formula; space group; case; functional; remark; substitution energy [eV]
hexagonal tungsten silicide; -; lanthanum at the tungsten position, 1/9 substitution; HSE06; -; 4.34
In3GaAs4; Cm; Al substituting for Ga (site 1 of 2), 1 in 6; SOGGA11; doubtful: it includes the strain energy of another functional's geometry; -0.72
trigonal niobium subcarbide (Nb2C); P-3m1; bismuth at the niobium position, 1/18 substitution; r2SCAN; -; 4.22
NiCuSn4; P4/mmm; Al substituting for Sn, 1 in 16; PET-OMat-S (machine-learned potential); -; -0.16
orthorhombic Cd2ZnSe3; Imm2; bromine at the selenium position (next to 2 Cd and 2 Zn), 1/15 substitution; PBEsol; -; 0.72
HfSi2; C2/c; Nb substituting for Hf, 1 in 10; PBEsol; -; 0.61
monoclinic Hf5S4Se4Te2; Cm; bismuth at the selenium position (site 3 of 4), 1/8 substitution; LDA; doubtful: it includes the strain energy of another functional's geometry; 2.61
orthorhombic Mg5Sc6Al; Cmmm; silver at the magnesium position (next to 6 Mg and 8 Sc), 1/15 substitution; PET-OMat-S (machine-learned potential); -; -0.35